amorphous In-Zn-O with In:Zn = 1:2, O atom (bonded to 4 In; 3.31 Å from the defect) at an O vacancy holding one H (charge +1; as H on metal; the missing O was bonded to 1 In and 3 Zn; nearest metals Zn at 1.7 Å, In at 1.9 Å, Zn at 2.2 Å, Zn at 2.7 Å and In at 3.3 Å) by r2SCAN (remark: not checked against measurements; a learned potential made the glass; without the cell's charged background, about 0.2 eV higher per unit of positive charge; with the core hole its sign may differ) → ΔEB(O 1s, initial state) with respect to the pristine-film O average 0.13 eV, O 1s binding energy shift in the initial-state approximation, relative to the same atom without the defect -0.09 eV
amorphous In-Ga-Zn-O (In:Ga:Zn = 10:1:1), O atom (bonded to 3 In; 3.34 Å from the defect) at interstitial H (charge +1; as a hydroxyl; nearest metals In at 2.6 Å, Ga at 2.7 Å, In at 2.7 Å, In at 3.3 Å and In at 3.4 Å) by r2SCAN (remark: not checked against measurements; a learned potential made the glass; includes a lasting rearrangement of the glass; without the cell's charged background, about 0.2 eV higher per unit of positive charge; with the core hole its sign may differ) → ΔEB(O 1s, initial state) with respect to the pristine-film O average -0.18 eV, O 1s binding energy shift in the initial-state approximation, relative to the same atom without the defect -0.02 eV
amorphous InGaZnO4 with a low mass density of 5.24 g cm⁻³, O atom (bonded to 3 Ga; 2.83 Å from the defect) at an O vacancy with one H 2.5 Å away (charge -1; as H on metal; the missing O was bonded to 1 In and 2 Zn; the metals nearest to the vacant site are Zn at 1.2 Å, In at 1.9 Å, Zn at 2.8 Å, Ga at 3.1 Å and Ga at 3.4 Å) by r2SCAN (remark: not checked against measurements; a learned potential made the glass; metals trap two of the electrons, and in HSE06 such forms are almost never as stable as charge +1; without the cell's charged background, about 0.2 eV higher per unit of positive charge; with the core hole its sign may differ) → ΔEB(O 1s, initial state) with respect to the pristine-film O average 0.38 eV, O 1s binding energy shift in the initial-state approximation, relative to the same atom without the defect -0.25 eV
amorphous Ga-Zn-O with Ga:Zn = 1:5, O atom (bonded to 1 Ga and 3 Zn; 2.43 Å from the defect) at an O vacancy holding one H (charge -1; as H on metal; the missing O was bonded to 1 Ga and 3 Zn; nearest metals Ga at 1.6 Å, Zn at 1.7 Å, Zn at 2.1 Å, Zn at 2.2 Å and Zn at 3.0 Å) by r2SCAN (remark: not checked against measurements; a learned potential made the glass; it may ionize in a larger cell; metals trap two of the electrons, and in HSE06 such forms are almost never as stable as charge +1; without the cell's charged background, about 0.2 eV higher per unit of positive charge; with the core hole its sign may differ) → ΔEB(O 1s, initial state) with respect to the pristine-film O average 0.26 eV, O 1s binding energy shift in the initial-state approximation, relative to the same atom without the defect -0.26 eV
amorphous In-Ga-Zn-O (In:Ga:Zn = 1:2:1), O atom (bonded to 2 Ga and 1 Zn; 2.78 Å from the defect) at an O vacancy holding one H (charge +1; as H on metal; the missing O was bonded to 1 In and 2 Ga; nearest metals Ga at 1.7 Å, In at 2.7 Å, Ga at 2.9 Å, Ga at 3.0 Å and Zn at 3.1 Å) by r2SCAN (remark: not checked against measurements; a learned potential made the glass; without the cell's charged background, about 0.2 eV higher per unit of positive charge; with the core hole its sign may differ) → ΔEB(O 1s, initial state) with respect to the pristine-film O average 0.29 eV, O 1s binding energy shift in the initial-state approximation, relative to the same atom without the defect 0.03 eV
amorphous In-Ga-Zn-O (In:Ga:Zn = 1:3:6), O atom (bonded to 1 In and 3 Zn; 2.54 Å from the defect) at interstitial H (charge -1; as H on metal; nearest metals Zn at 1.7 Å, Zn at 1.8 Å, Zn at 1.9 Å, Zn at 2.4 Å and Ga at 3.1 Å) by r2SCAN (remark: not checked against measurements; a learned potential made the glass; usually not the lowest form at this charge; includes a lasting rearrangement of the glass; without the cell's charged background, about 0.2 eV higher per unit of positive charge; with the core hole its sign may differ) → ΔEB(O 1s, initial state) with respect to the pristine-film O average -0.23 eV, O 1s binding energy shift in the initial-state approximation, relative to the same atom without the defect -0.24 eV
amorphous Ga-Zn-O with Ga:Zn = 2:1, O atom (neighbours Ga at 1.82 Å (which has 5 O), Ga at 1.82 Å (4 O), Zn at 1.98 Å (4 O); 2.67 Å from the defect) at interstitial H (charge -1; as H on metal; nearest metals Ga at 1.5 Å, Zn at 2.4 Å, Ga at 2.5 Å, Ga at 2.9 Å and Ga at 3.3 Å) by r2SCAN (remark: not checked against measurements; a learned potential made the glass; usually not the lowest form at this charge; without the cell's charged background, about 0.2 eV higher per unit of positive charge; with the core hole its sign may differ) → ΔEB(O 1s, initial state) with respect to the pristine-film O average -0.30 eV, O 1s binding energy shift in the initial-state approximation, relative to the same atom without the defect -0.66 eV
amorphous In-Ga-O with In:Ga = 1:5, O atom (bonded to 1 In and 3 Ga; 3.92 Å from the defect) at an O vacancy holding one H (charge -1; as H on metal; the missing O was bonded to 1 In and 2 Ga; nearest metals Ga at 1.7 Å, In at 1.9 Å, Ga at 2.1 Å, Ga at 3.1 Å and Ga at 3.6 Å) by r2SCAN (remark: not checked against measurements; a learned potential made the glass; metals trap two of the electrons, and in HSE06 such forms are almost never as stable as charge +1; without the cell's charged background, about 0.2 eV higher per unit of positive charge; with the core hole its sign may differ) → ΔEB(O 1s, initial state) with respect to the pristine-film O average -0.15 eV, O 1s binding energy shift in the initial-state approximation, relative to the same atom without the defect 0.03 eV
amorphous In-Ga-Zn-O (In:Ga:Zn = 2:3:1), O atom (bonded to 2 In and 1 Ga; 2.66 Å from the defect) at interstitial H (charge -1; as a hydroxyl; nearest metals Zn at 2.4 Å, Ga at 2.6 Å, In at 2.7 Å, In at 2.8 Å and Ga at 3.0 Å) by r2SCAN (remark: not checked against measurements; a learned potential made the glass; it may ionize in a larger cell; metals trap two of the electrons, and in HSE06 such forms are almost never as stable as charge +1; without the cell's charged background, about 0.2 eV higher per unit of positive charge; with the core hole its sign may differ) → ΔEB(O 1s, initial state) with respect to the pristine-film O average -0.45 eV, O 1s binding energy shift in the initial-state approximation, relative to the same atom without the defect -0.87 eV
amorphous In-Ga-Zn-O (In:Ga:Zn = 3:1:1), O atom (bonded to 2 In, 1 Ga and 1 Zn; 3.22 Å from the defect) at an O vacancy holding two H (charge +2; as one H on metal and a hydroxyl; the missing O was bonded to 3 In and 1 Zn; nearest metals In at 2.1 Å, In at 2.2 Å, Zn at 2.7 Å, In at 2.7 Å and Zn at 2.9 Å) by r2SCAN (remark: not checked against measurements; a learned potential made the glass; without the cell's charged background, about 0.2 eV higher per unit of positive charge; with the core hole its sign may differ) → ΔEB(O 1s, initial state) with respect to the pristine-film O average 0.18 eV, O 1s binding energy shift in the initial-state approximation, relative to the same atom without the defect -0.04 eV
amorphous In-Ga oxide (In:Ga = 3:1), O atom (bonded to 2 In and 1 Ga; 1.99 Å from the defect) at interstitial H (charge -1; as a hydroxyl; nearest metals Ga at 2.3 Å, In at 2.6 Å, In at 2.8 Å, Ga at 3.0 Å and In at 3.3 Å) by r2SCAN (remark: not checked against measurements; a learned potential made the glass; the structure isn't a minimum in HSE06; it may ionize in a larger cell; metals trap two of the electrons, and in HSE06 such forms are almost never as stable as charge +1; includes a lasting rearrangement of the glass; without the cell's charged background, about 0.2 eV higher per unit of positive charge; with the core hole its sign may differ) → ΔEB(O 1s, initial state) with respect to the pristine-film O average 0.12 eV, O 1s binding energy shift in the initial-state approximation, relative to the same atom without the defect 0.44 eV
amorphous In-Zn-O with In:Zn = 2:1, O atom (bonded to 1 In and 2 Zn; 2.08 Å from the defect) at an O vacancy (charge 0; the missing O was bonded to 2 In and 1 Zn; nearest metals In at 1.5 Å, In at 1.9 Å, Zn at 2.1 Å, Zn at 3.6 Å and In at 3.6 Å) by r2SCAN (remark: not checked against measurements; a learned potential made the glass; includes a lasting rearrangement of the glass; with the core hole its sign may differ) → ΔEB(O 1s, initial state) with respect to the pristine-film O average -0.29 eV, O 1s binding energy shift in the initial-state approximation, relative to the same atom without the defect -0.03 eV
amorphous Ga-Zn-O with Ga:Zn = 1:1, O atom (bonded to 2 Ga and 1 Zn; 2.49 Å from the defect) at interstitial H (charge -1; as H on metal; nearest metals Ga at 1.5 Å, Zn at 2.1 Å, Ga at 2.7 Å, Zn at 2.9 Å and Ga at 3.1 Å) by r2SCAN (remark: not checked against measurements; a learned potential made the glass; usually not the lowest form at this charge; without the cell's charged background, about 0.2 eV higher per unit of positive charge; with the core hole its sign may differ) → ΔEB(O 1s, initial state) with respect to the pristine-film O average -0.39 eV, O 1s binding energy shift in the initial-state approximation, relative to the same atom without the defect -0.21 eV
amorphous In-Zn-O with In:Zn = 5:1, O atom (bonded to 4 In; 2.83 Å from the defect) at interstitial H (charge -1; as H on metal; nearest metals In at 1.9 Å, In at 2.0 Å, Zn at 2.7 Å, In at 2.9 Å and In at 3.5 Å) by r2SCAN (remark: not checked against measurements; a learned potential made the glass; usually not the lowest form at this charge; includes a lasting rearrangement of the glass; without the cell's charged background, about 0.2 eV higher per unit of positive charge; with the core hole its sign may differ) → ΔEB(O 1s, initial state) with respect to the pristine-film O average 0.25 eV, O 1s binding energy shift in the initial-state approximation, relative to the same atom without the defect 0.06 eV
amorphous In-Ga-Zn-O (In:Ga:Zn = 1:4:1), O atom (bonded to 2 Ga and 1 Zn; 3.46 Å from the defect) at interstitial H (charge +1; as a hydroxyl; nearest metals Ga at 2.4 Å, Ga at 2.4 Å, Ga at 2.8 Å, Zn at 3.0 Å and Ga at 3.1 Å) by r2SCAN (remark: not checked against measurements; a learned potential made the glass; without the cell's charged background, about 0.2 eV higher per unit of positive charge; with the core hole its sign may differ) → ΔEB(O 1s, initial state) with respect to the pristine-film O average 0.05 eV, O 1s binding energy shift in the initial-state approximation, relative to the same atom without the defect 0.07 eV
amorphous Ga-Zn-O with Ga:Zn = 1:2, O atom (of a hydroxyl; neighbours Zn at 2.00 Å (which has 4 O), Zn at 2.06 Å (4 O), Ga at 2.12 Å (3 O); H at 0.996 Å; 1.0 Å from the defect) at interstitial H (charge -1; as a hydroxyl; nearest metals Zn at 2.5 Å, Ga at 2.5 Å, Zn at 2.6 Å, Ga at 2.7 Å and Zn at 2.8 Å) by r2SCAN (remark: not checked against measurements; a learned potential made the glass; it may ionize in a larger cell; metals trap two of the electrons, and in HSE06 such forms are almost never as stable as charge +1; without the cell's charged background, about 0.2 eV higher per unit of positive charge; with the core hole its sign may differ) → ΔEB(O 1s, initial state) with respect to the pristine-film O average 0.63 eV, O 1s binding energy shift in the initial-state approximation, relative to the same atom without the defect 1.00 eV
amorphous In-Ga oxide (In:Ga = 1:2), O atom (bonded to 1 In and 2 Ga; 2.98 Å from the defect) at interstitial H (charge -1; as H on metal; nearest metals Ga at 1.7 Å, Ga at 1.9 Å, In at 3.3 Å, Ga at 3.4 Å and Ga at 3.4 Å) by r2SCAN (remark: not checked against measurements; a learned potential made the glass; usually not the lowest form at this charge; without the cell's charged background, about 0.2 eV higher per unit of positive charge; with the core hole its sign may differ) → ΔEB(O 1s, initial state) with respect to the pristine-film O average -0.56 eV, O 1s binding energy shift in the initial-state approximation, relative to the same atom without the defect -0.07 eV
amorphous In-Ga-Zn-O (In:Ga:Zn = 1:3:2), O atom (bonded to 1 In, 1 Ga and 2 Zn; 3.07 Å from the defect) at an O vacancy (charge +2; the missing O was bonded to 1 In, 1 Ga and 2 Zn; nearest metals Ga at 2.0 Å, Zn at 2.1 Å, Zn at 2.5 Å, In at 2.7 Å and Ga at 3.5 Å) by r2SCAN (remark: not checked against measurements; a learned potential made the glass; includes a lasting rearrangement of the glass; without the cell's charged background, about 0.2 eV higher per unit of positive charge; with the core hole its sign may differ) → ΔEB(O 1s, initial state) with respect to the pristine-film O average 0.00 eV, O 1s binding energy shift in the initial-state approximation, relative to the same atom without the defect 0.18 eV
amorphous In-Ga-O with In:Ga = 2:1, O atom (bonded to 3 In and 1 Ga; 3.21 Å from the defect) at an O vacancy holding one H (charge +1; as H on metal; the missing O was bonded to 2 In and 2 Ga; nearest metals Ga at 2.0 Å, In at 2.0 Å, In at 2.2 Å, Ga at 2.5 Å and Ga at 3.7 Å) by r2SCAN (remark: not checked against measurements; a learned potential made the glass; without the cell's charged background, about 0.2 eV higher per unit of positive charge; with the core hole its sign may differ) → ΔEB(O 1s, initial state) with respect to the pristine-film O average 0.70 eV, O 1s binding energy shift in the initial-state approximation, relative to the same atom without the defect 0.19 eV
amorphous In-Ga-Zn-O (In:Ga:Zn = 2:1:2), O atom (bonded to 2 In, 1 Ga and 1 Zn; 3.43 Å from the defect) at interstitial H (charge +1; as a hydroxyl; nearest metals Ga at 2.5 Å, Ga at 2.5 Å, Zn at 2.6 Å, In at 2.7 Å and In at 2.7 Å) by r2SCAN (remark: not checked against measurements; a learned potential made the glass; includes a lasting rearrangement of the glass; without the cell's charged background, about 0.2 eV higher per unit of positive charge; with the core hole its sign may differ) → ΔEB(O 1s, initial state) with respect to the pristine-film O average 0.06 eV, O 1s binding energy shift in the initial-state approximation, relative to the same atom without the defect 0.22 eV
amorphous Ga2O3, O atom (bonded to 3 Ga; 3.41 Å from the defect) at an O vacancy (charge +2; the missing O was bonded to 3 Ga; nearest metals Ga at 2.4 Å, Ga at 2.5 Å, Ga at 2.7 Å, Ga at 3.1 Å and Ga at 3.7 Å) by r2SCAN (remark: not checked against measurements; a learned potential made the glass; includes a lasting rearrangement of the glass; without the cell's charged background, about 0.2 eV higher per unit of positive charge; with the core hole its sign may differ) → ΔEB(O 1s, initial state) with respect to the pristine-film O average -0.46 eV, O 1s binding energy shift in the initial-state approximation, relative to the same atom without the defect -0.27 eV
amorphous In-Zn-O with In:Zn = 1:3, O atom (bonded to 4 Zn; 4.00 Å from the defect) at two interstitial H from a split H2 (charge 0; as one H on metal and a hydroxyl; the metals nearest to either H are Zn at 1.6 Å, Zn at 2.3 Å, Zn at 2.4 Å, Zn at 2.4 Å and Zn at 2.6 Å) by r2SCAN (remark: not checked against measurements; a learned potential made the glass; with the core hole its sign may differ) → ΔEB(O 1s, initial state) with respect to the pristine-film O average -0.14 eV, O 1s binding energy shift in the initial-state approximation, relative to the same atom without the defect 0.13 eV
amorphous In-Ga-Zn-O (In:Ga:Zn = 1:1:4), O atom (bonded to 4 Zn; 3.40 Å from the defect) at interstitial H (charge -1; as a hydroxyl; nearest metals Zn at 2.3 Å, Zn at 2.7 Å, Zn at 2.7 Å, Ga at 2.8 Å and In at 2.8 Å) by r2SCAN (remark: not checked against measurements; a learned potential made the glass; metals trap two of the electrons, and in HSE06 such forms are almost never as stable as charge +1; includes a lasting rearrangement of the glass; without the cell's charged background, about 0.2 eV higher per unit of positive charge; with the core hole its sign may differ) → ΔEB(O 1s, initial state) with respect to the pristine-film O average 0.71 eV, O 1s binding energy shift in the initial-state approximation, relative to the same atom without the defect 0.63 eV
amorphous In-Ga-O with In:Ga = 1:1, O atom (bonded to 1 In and 2 Ga; 3.42 Å from the defect) at an O vacancy (charge 0; the missing O was bonded to 1 In and 2 Ga; nearest metals Ga at 1.5 Å, In at 1.6 Å, Ga at 2.6 Å, Ga at 3.3 Å and In at 3.4 Å) by r2SCAN (remark: not checked against measurements; a learned potential made the glass; with the core hole its sign may differ) → ΔEB(O 1s, initial state) with respect to the pristine-film O average -0.20 eV, O 1s binding energy shift in the initial-state approximation, relative to the same atom without the defect -0.11 eV
amorphous In-Ga-Zn oxide (In:Ga:Zn = 3:2:1), O atom (bonded to 2 In and 1 Zn; to 2 In and 2 Zn without the defect; 2.84 Å from the defect) at interstitial H (charge +1; as a hydroxyl; nearest metals Ga at 2.4 Å, Zn at 2.4 Å, Zn at 2.6 Å, In at 2.6 Å and In at 2.7 Å) by r2SCAN (remark: not checked against measurements; a learned potential made the glass; without the cell's charged background, about 0.2 eV higher per unit of positive charge; with the core hole its sign may differ) → ΔEB(O 1s, initial state) with respect to the pristine-film O average -0.41 eV, O 1s binding energy shift in the initial-state approximation, relative to the same atom without the defect -0.29 eV
amorphous In2O3 (a-In2O3), O vacancy (charge 0) by r2SCAN (remark: not checked against measurements; a learned potential made the glass; with the core hole its sign may differ; most sites may ionize in a larger cell; some sites aren't minima in HSE06; some sites include a lasting rearrangement of the glass) → site-averaged initial-state chemical shift of the O 1s binding energy (mean for neighbouring O atoms up to 4 Å from the defect, relative to their own defect-free values, 21 defect sites) 0.06 eV, lowest of 21 per-site averages of the initial-state O 1s XPS binding energy shift for oxygen within 4 Å of the defect, with respect to the same atoms in its absence -0.07 eV, initial-state O 1s binding energy shift (averaged over O atoms within 4 Å of the defect, relative to the same atoms in the defect-free structure, maximum of 21 sites) 0.24 eV, 1σ of the initial-state O 1s ΔBE across 21 sites (mean over O within 4 Å of the defect, vs. the same atoms without the defect) 0.08 eV
amorphous In-Ga-Zn-O (In:Ga:Zn = 5:1:6), O atom (bonded to 3 In and 1 Ga; 3.58 Å from the defect) at interstitial H (charge +1; as a hydroxyl; nearest metals In at 2.6 Å, Zn at 2.7 Å, In at 2.8 Å, In at 2.8 Å and Ga at 2.9 Å) by r2SCAN (remark: not checked against measurements; a learned potential made the glass; without the cell's charged background, about 0.2 eV higher per unit of positive charge; with the core hole its sign may differ) → ΔEB(O 1s, initial state) with respect to the pristine-film O average 0.47 eV, O 1s binding energy shift in the initial-state approximation, relative to the same atom without the defect -0.04 eV
amorphous Ga-Zn-O with Ga:Zn = 5:1, O atom (bonded to 3 Ga; 3.36 Å from the defect) at an O vacancy with one H 2.9 Å away (charge -1; as H on metal; the missing O was bonded to 3 Ga; the metals nearest to the vacant site are Ga at 1.6 Å, Ga at 1.6 Å, Ga at 2.1 Å, Ga at 3.4 Å and Ga at 3.4 Å) by r2SCAN (remark: not checked against measurements; a learned potential made the glass; metals trap two of the electrons; without the cell's charged background, about 0.2 eV higher per unit of positive charge; with the core hole its sign may differ) → ΔEB(O 1s, initial state) with respect to the pristine-film O average -0.53 eV, O 1s binding energy shift in the initial-state approximation, relative to the same atom without the defect 0.04 eV
amorphous In-Ga-Zn-O (In:Ga:Zn = 2:1:3), O atom (bonded to 4 Zn; 3.54 Å from the defect) at an O vacancy holding two H (charge +2; as one H on metal and a hydroxyl; the missing O was bonded to 3 In and 1 Zn; nearest metals In at 2.1 Å, In at 2.1 Å, Zn at 2.5 Å, In at 2.6 Å and Zn at 3.2 Å) by r2SCAN (remark: not checked against measurements; a learned potential made the glass; without the cell's charged background, about 0.2 eV higher per unit of positive charge; with the core hole its sign may differ) → ΔEB(O 1s, initial state) with respect to the pristine-film O average -0.03 eV, O 1s binding energy shift in the initial-state approximation, relative to the same atom without the defect 0.03 eV
amorphous In-Zn-O with In:Zn = 1:1, O atom (bonded to 4 In and 1 Zn; to 3 In and 1 Zn without the defect; 2.96 Å from the defect) at an O vacancy holding one H (charge -1; as H on metal; the missing O was bonded to 3 In; nearest metals In at 2.1 Å, In at 2.2 Å, In at 2.3 Å, Zn at 3.1 Å and Zn at 3.2 Å) by r2SCAN (remark: not checked against measurements; a learned potential made the glass; it may ionize in a larger cell; metals trap two of the electrons, and in HSE06 such forms are almost never as stable as charge +1; without the cell's charged background, about 0.2 eV higher per unit of positive charge; with the core hole its sign may differ) → ΔEB(O 1s, initial state) with respect to the pristine-film O average 0.15 eV, O 1s binding energy shift in the initial-state approximation, relative to the same atom without the defect -0.14 eV